## Nb2CSi in R-3m
PBEsol results
volume: 14 Å³ per atom

## nickel mercury germanide Ni2HgGe in Fm-3m
PBEsol results
DOS within ~0.2 eV of E_F: 0.548 states/eV per atom
mean carrier speed at the Fermi energy: 5.315 10⁵ m/s

## tantalum niobium vanadium nitride TaNbVN3 in P3m1, -1.5% strain applied along the [0001] axis
LDA results
volume: 10 Å³ per atom

## CrFe3O6 in R3
BLYP results
E_form: -1.7 eV per atom

## Al3PAs2 in Imm2, at a pressure of 1.5 GPa
CHGNet 0.3.0 (machine-learned potential) results
volume: 22 Å³ per atom

## Rb2LiFe3F12 in C2/m
PBE+U results
volume: 16 Å³ per atom

## Ga2Al2PAs3 in P-4m2, +0.5% isotropic strain within the (001) plane
PBEsol results
effective mass of electrons: 0.13 mₑ

## Pb2ZrTiO6 (PZT 50/50) in P4/mmm
PBE results
remark: doubtful
effective mass of electrons: 0.75 mₑ